DFT results

dreyerite (BiVO4), (100)-oriented surface, 3.7 Å slab; rev-vdW-DF2 (remark: doubtful: it includes the strain energy of another functional's geometry); surface energy γ 0.52 J/m²
2H-WSe2 [P63/mmc], Ni substituting for W, 1 in 18; rVV10 (remark: doubtful: the moment doesn't fit the electron count, so bands are partly filled on this k-mesh); M_tot per cell 1.012 Bohr magnetons; largest local magnetic moment (spin contribution) 0.332 Bohr magnetons
Sc2Co3Ga intermetallic [P6_3/mmc], (10-10)-oriented surface, 12.9 Å slab; HSE (remark: doubtful: it includes the strain energy of another functional's geometry); surface energy γ 1.72 J/m²
tantalum sulfide Ta2S [P4/nmm]; vdW-DF-cx; DOS near EF (about ±0.4 eV) 0.499 states/eV per atom
Cr3Ge [Pm-3n], Au substituting for Cr, 1 in 24; GGA-PBEsol; DOS near EF (about ±0.4 eV) 0.844 states/eV per atom
(010)-oriented Ga2AlAsTe3 surface [Cm], 8.2 Å slab; HSE; mean nearest-neighbour (NN) spacing 2.497 Å; film thickness t from the outermost nuclear positions 7.877 Å; shortest interatomic distance 2.401 Å
WRhNi6 intermetallic [I4/mmm]; HISS; magnetization M 0.61 μB/atom
Zr2N [I41/amd], (001) surface, 4.8 Å film; r²SCAN; surface energy γ 1.71 J/m²
zirconium platinum palladium silicide Zr2Pt3PdSi4 [P-4m2], neutral Pd-site vacancy, simulation box of 40 atoms; HSE (remark: doubtful: the average over energy may be far from the value at the Fermi level itself, and can even change the other way); DOS near EF (about ±0.4 eV) 0.280 states/eV per atom
Zr5Ge3N [P6_3/mcm], neutral N-site vacancy, simulation box of 36 atoms; GGA-PBEsol; DOS near EF (about ±0.4 eV) 0.478 states/eV per atom
(010)-oriented Cd3O2S surface [Cc], 11.3 Å slab; r²SCAN; calculated E_gap 0.98 eV
Co [P6/mmm], (0001) surface, 6.4 Å film; LDA; DOS near EF (about ±0.2 eV) 1.272 states/eV per atom; degree of spin polarisation around EF -65.29 %; largest local magnetic moment (spin contribution) 1.697 Bohr magnetons; magnetocrystalline anisotropy energy (MAE, easy axis positive) -0.146 meV atom⁻¹; MCA energy per film area (positive: easy axis, negative: easy plane) -1.454 mJ/m²; orbital magnetic moment of the most magnetic element 0.069 Bohr magnetons
Ca2CrSbO6 [P21/c]; WC (remark: doubtful); effective mass of electrons 1.98 mₑ
SrMgZn intermetallic [P31m], neutral interstitial Mg, 27-atom simulation cell, with respect to the elemental phases; PET-MAD-S 1.6 (machine-learned potential); formation energy E_f 1.49 eV
rhombohedral NaN3; HSE; calculated smallest direct gap 5.922 eV
WIr8 intermetallic [I4/mmm], (001)-oriented surface, 3.8 Å slab; GGA-PBEsol; electron work function 5.61 eV